Simulation summary

Q: What does r2SCAN meta-GGA give for Li₅HCl₄ in #139 (+1% uniaxial deformation along [110])?
A: The ΔE vs. the undeformed cell is 0.182 meV atom⁻¹ and the axial stress under uniaxial loading (tensile positive) is 0.486 GPa.

Q: What does DFT (PBEsol) give for SrCaAgMg in Cm?
A: The ρ is 3.499 g cm⁻³, the avg. NN distance rNN is 3.035 Å, the a-axis lattice constant is 13.07 Å, the unit-cell parameter b is 9.327 Å, the lattice parameter c is 8.627 Å and the conventional-cell β is 110.3 °.